Simulation summary

1. otherwise chlorine-terminated Si(001)-2×1 surface, reaction GeH3SiH3(g) → GeH3* + SiH3* (dissociative adsorption) at the two atoms of one dimer (bare Si and bare Si), 2.36 nm² surface cell: transition-state theory on HSE06-D3(BJ)//r2SCAN+rVV10 with a ωB97M-V cluster correction (remark: r2SCAN+rVV10 missed its lab check on barriers; a lower path may exist) base-10 logarithm of the forward reaction rate constant (s⁻¹) from the adsorbed complex at 800 °C 7.9, base-10 logarithm of the forward reaction rate constant (s⁻¹) from the adsorbed complex at 1000 °C 8.7
2. CH3 adsorbed on Si-terminated C54-TiSi2(111) precovered with 8.8 Si per nm², 1.36 nm² cell: r2SCAN+rVV10//rev-vdW-DF2 (remark: the same calculation in rev-vdW-DF2 missed its lab check on clean surfaces) surface binding energy of the adsorbate, Eb (negative if bound) -2.51 eV, adsorption energy difference from the bare surface (positive if weaker) -0.43 eV
3. Mo atom dissolved interstitially in amorphous SrTiO₃, charge q = 0, average of all cells: HSE06 on r2SCAN geometries (remark: not checked against measurements; a learned potential made the glass; a saddle is unconfirmed; an electronic state is unsure) barrier for 10 Å migration out of its deepest site 4.00 eV
4. Ge(110)-H surface, neutral In atom on Ge's site, surface cell area 1.36 nm²: RPBE//r2SCAN+rVV10 (remark: r2SCAN+rVV10 missed its lab check) E_seg(6→surface), negative = favourable 0.01 eV, segregation energy from the 6th to the 2nd atomic layer, negative if favorable -0.05 eV, segregation energy from the sixth atomic layer to the third atomic layer, negative if favourable 0.01 eV, segregation energy from the sixth to the fourth atomic layer, negative if favourable -0.01 eV, surface segregation energy from the sixth layer, with the H at the top-layer site going to ½ H₂ gas (negative if favored) -0.25 eV